DFT results

## diamond cubic Si in Fd3̄m, N substitutional (NSi), neutral, off-center N, 1 unpaired electron
r²SCAN results
N off-centering distance d_off: 0.59 Å